Computed values

PBE+D3(BJ) run on MoS₃TeTi [P3m1] finished: net magnetic moment μ = 0.05 Bohr magnetons per atom